Computed values

Task: estimate the r2SCAN result for a Ga atom (bonded to 4 O; 2.48 Å from the defect) at interstitial H (charge +1; as a hydroxyl; nearest metals Ga at 2.3 Å, Ga at 2.5 Å, Zn at 2.6 Å, Ga at 2.6 Å and Zn at 3.1 Å) in gallium zinc oxide (amorphous, 5 Ga per 1 Zn) (remark: not checked against measurements; a learned potential made the glass; without the cell's charged background, about 0.2 eV higher per unit of positive charge; with the core hole its sign may differ).
Answer: initial-state Ga 1s binding energy relative to the average for gallium in the defect-free film 0.01 eV and change in the atom's initial-state Ga 1s binding energy on introducing the defect 0.11 eV

Task: estimate the r2SCAN result for a Ga atom (bonded to 4 O; 3.52 Å from the defect) at an O vacancy holding one H (charge -1; as H on metal; the missing O was bonded to 1 In and 2 Ga; nearest metals In at 1.9 Å, Ga at 2.0 Å, Ga at 2.8 Å, Ga at 3.5 Å and Ga at 3.6 Å) in indium gallium oxide (amorphous, 1 In per 5 Ga) (remark: not checked against measurements; a learned potential made the glass; it may ionize in a larger cell; metals trap two of the electrons, and in HSE06 such forms are almost never as stable as charge +1; without the cell's charged background, about 0.2 eV higher per unit of positive charge; with the core hole its sign may differ).
Answer: initial-state Ga 1s binding energy relative to the average for gallium in the defect-free film -0.23 eV and change in the atom's initial-state Ga 1s binding energy on introducing the defect -0.05 eV

Q: What does r2SCAN give for a Ga atom (with a share of the trapped electrons; neighbours O at 1.88, 1.90, 2.06 and 2.08 Å; nearest metal Ga at 2.41 Å; 3.46 Å from the defect) at interstitial H (charge -1; as a hydroxyl; nearest metals Ga at 2.4 Å, Ga at 2.6 Å, Ga at 2.6 Å, Ga at 2.7 Å and Ga at 2.8 Å) in amorphous form of Ga2O3 (remark: not checked against measurements; a learned potential made the glass; metals trap two of the electrons; includes a lasting rearrangement of the glass; without the cell's charged background, about 0.2 eV higher per unit of positive charge; with the core hole its sign may differ)?
A: The initial-state Ga 1s binding energy relative to the average for gallium in the defect-free film is -0.34 eV and the change in the atom's initial-state Ga 1s binding energy on introducing the defect is 0.14 eV.

Task: estimate the r2SCAN result for a Ga atom (bonded to 4 O; 3.11 Å from the defect) at interstitial H (charge +1; as a hydroxyl; nearest metals Zn at 2.3 Å, Ga at 2.4 Å, Zn at 2.8 Å, Ga at 3.0 Å and Ga at 3.1 Å) in amorphous Ga-Zn oxide (Ga:Zn = 2:1) (remark: not checked against measurements; a learned potential made the glass; without the cell's charged background, about 0.2 eV higher per unit of positive charge; with the core hole its sign may differ).
Answer: initial-state Ga 1s binding energy relative to the average for gallium in the defect-free film 0.18 eV and change in the atom's initial-state Ga 1s binding energy on introducing the defect 0.02 eV

Q: What does r2SCAN give for a Ga atom (bonded to 5 O; 3.94 Å from the defect) at an O vacancy holding one H (charge +1; as H on metal; the missing O was bonded to 2 In and 1 Ga; nearest metals Ga at 1.9 Å, In at 2.7 Å, Ga at 3.0 Å, Ga at 3.2 Å and In at 3.2 Å) in indium gallium oxide (amorphous, 1 In per 2 Ga) (remark: not checked against measurements; a learned potential made the glass; without the cell's charged background, about 0.2 eV higher per unit of positive charge; with the core hole its sign may differ)?
A: The initial-state Ga 1s binding energy relative to the average for gallium in the defect-free film is 0.05 eV and the change in the atom's initial-state Ga 1s binding energy on introducing the defect is -0.08 eV.

Q: What does r2SCAN give for a Ga atom (bonded to 4 O; 3.30 Å from the defect) at interstitial H (charge -1; as H on metal; nearest metals Ga at 1.5 Å, In at 2.3 Å, Ga at 3.2 Å, In at 3.3 Å and Ga at 3.3 Å) in indium gallium oxide (amorphous, 1 In per 1 Ga) (remark: not checked against measurements; a learned potential made the glass; usually not the lowest form at this charge; without the cell's charged background, about 0.2 eV higher per unit of positive charge; with the core hole its sign may differ)?
A: The initial-state Ga 1s binding energy relative to the average for gallium in the defect-free film is -0.09 eV and the change in the atom's initial-state Ga 1s binding energy on introducing the defect is 0.03 eV.

Task: estimate the r2SCAN result for a Ga atom (with a share of the trapped electrons; neighbours O at 1.88, 1.88 and 1.91 Å; nearest metal In at 2.58 Å; 3.11 Å from the defect) at an O vacancy holding one H (charge -1; as H on metal; the missing O was bonded to 3 In; nearest metals In at 1.8 Å, In at 2.3 Å, In at 2.5 Å, Zn at 2.9 Å and Ga at 3.0 Å) in amorphous indium gallium zinc oxide with an atomic ratio of In:Ga:Zn = 2:3:1 (remark: not checked against measurements; a learned potential made the glass; metals trap two of the electrons, and in HSE06 such forms are almost never as stable as charge +1; without the cell's charged background, about 0.2 eV higher per unit of positive charge; with the core hole its sign may differ).
Answer: initial-state Ga 1s binding energy relative to the average for gallium in the defect-free film 0.11 eV and change in the atom's initial-state Ga 1s binding energy on introducing the defect 0.25 eV

Q: What does r2SCAN give for a Ga atom (bonded to 5 O; 3.82 Å from the defect) at an O vacancy holding one H (charge -1; as H on metal; the missing O was bonded to 1 In and 2 Ga; nearest metals Ga at 1.9 Å, In at 2.0 Å, Ga at 2.5 Å, Zn at 2.7 Å and In at 3.1 Å) in amorphous indium gallium zinc oxide with an atomic ratio of In:Ga:Zn = 1:2:1 (remark: not checked against measurements; a learned potential made the glass; metals trap two of the electrons, and in HSE06 such forms are almost never as stable as charge +1; includes a lasting rearrangement of the glass; without the cell's charged background, about 0.2 eV higher per unit of positive charge; with the core hole its sign may differ)?
A: The initial-state Ga 1s binding energy relative to the average for gallium in the defect-free film is 0.01 eV and the change in the atom's initial-state Ga 1s binding energy on introducing the defect is -0.08 eV.

Task: estimate the r2SCAN result for a Ga atom (with a share of the trapped electrons; neighbours O at 1.86, 1.93 and 2.00 Å; nearest metal Zn at 2.60 Å; 1.72 Å from the defect) at an O vacancy (charge 0; the missing O was bonded to 1 Ga and 3 Zn; nearest metals Zn at 1.5 Å, Ga at 1.7 Å, Zn at 2.2 Å, Zn at 2.2 Å and Zn at 3.3 Å) in gallium zinc oxide (amorphous, 1 Ga per 2 Zn) (remark: not checked against measurements; a learned potential made the glass; with the core hole its sign may differ).
Answer: initial-state Ga 1s binding energy relative to the average for gallium in the defect-free film 0.22 eV and change in the atom's initial-state Ga 1s binding energy on introducing the defect -0.06 eV

Task: estimate the r2SCAN result for a Ga atom (bonded to 4 O; to 5 O without the defect; 2.27 Å from the defect) at an O vacancy (charge +2; the missing O was bonded to 1 Ga and 3 Zn; nearest metals Zn at 2.2 Å, Ga at 2.3 Å, Zn at 2.5 Å, Zn at 2.6 Å and Ga at 3.1 Å) in amorphous indium gallium zinc oxide with an atomic ratio of In:Ga:Zn = 1:3:6 (remark: not checked against measurements; a learned potential made the glass; includes a lasting rearrangement of the glass; without the cell's charged background, about 0.2 eV higher per unit of positive charge; with the core hole its sign may differ).
Answer: initial-state Ga 1s binding energy relative to the average for gallium in the defect-free film 0.42 eV and change in the atom's initial-state Ga 1s binding energy on introducing the defect 0.28 eV

Task: estimate the r2SCAN result for a Ga atom (bonded to 4 O; 3.55 Å from the defect) at interstitial H (charge -1; as H on metal; nearest metals Zn at 1.6 Å, Zn at 2.0 Å, Zn at 3.2 Å, Ga at 3.2 Å and Zn at 3.5 Å) in gallium zinc oxide (amorphous, 1 Ga per 1 Zn) (remark: not checked against measurements; a learned potential made the glass; usually not the lowest form at this charge; without the cell's charged background, about 0.2 eV higher per unit of positive charge; with the core hole its sign may differ).
Answer: initial-state Ga 1s binding energy relative to the average for gallium in the defect-free film -0.05 eV and change in the atom's initial-state Ga 1s binding energy on introducing the defect 0.10 eV

Q: What does r2SCAN give for a Ga atom (bonded to 4 O; to 5 O without the defect; 2.34 Å from the defect) at interstitial H (charge -1; as a hydroxyl; nearest metals Ga at 2.3 Å, Ga at 2.5 Å, Ga at 2.5 Å, Ga at 2.6 Å and Ga at 2.7 Å) in amorphous In-Ga-Zn oxide (In:Ga:Zn = 1:4:1) (remark: not checked against measurements; a learned potential made the glass; it may ionize in a larger cell; metals trap two of the electrons, and in HSE06 such forms are almost never as stable as charge +1; without the cell's charged background, about 0.2 eV higher per unit of positive charge; with the core hole its sign may differ)?
A: The initial-state Ga 1s binding energy relative to the average for gallium in the defect-free film is 0.15 eV and the change in the atom's initial-state Ga 1s binding energy on introducing the defect is 0.43 eV.